1. beta-sodium tetrahydroborate (space group P4<sub>2</sub>/nmc): vdW-DF-cx formation energy -0.33 eV per atom; vs lab value: NaBH4 (Fm-3m): formation enthalpy = -188.6 kJ/mol (298 K)